Gd6CoCl10 [P-1] was studied in r2SCAN+rVV10 (remark: without LO-TO splitting), where its highest Γ-point phonon frequency equals 260 1/cm.